DFT results

Crystal  Space group  Method  Result
CdHgZn2TeSe3  Pm  PET-MAD-S 1.6 (machine-learned potential)  Hill shear modulus 18.44 GPa; E$_{VRH}$ 49.11 GPa; highest Γ-point phonon frequency of the simulation cell 196.0 1/cm; ΔH$_{mix}$ relative to CdHgZn$_{2}$Te$_{4}$ (Pm) and CdHgZn$_{2}$Se$_{4}$ (Pm) 22.83 meV atom⁻¹; Poisson's ratio (Voigt–Reuss–Hill average) 0.331; longitudinal wave velocity of the polycrystalline aggregate 3.451 km/s
Pt$_{6}$RhRu  P4/mmm  DFT (PBEsol)  density of states N(E) averaged over approximately E$_{F}$ ± 0.4 eV 1.464 states/eV per atom